First-principles data

W3Ta4Mo5 (Imm2) by PET-OMAD-S (machine-learned potential) => ΔE_f -0.10 eV/atom
Ga2Al3As3Sb2 (Imm2), (001) biaxial strain, ε_∥ = +3%, ε_⊥ = 0 by DFT-LDA => calculated E_g 0.33 eV
GaAlN2 (Pmm2) by vdW-DF2 => calculated E_g 2.88 eV
Cu2GaBS4 (I-4), +3% [100] uniaxial strain by r2SCAN+SOC => atomic volume 16.4 Å3/atom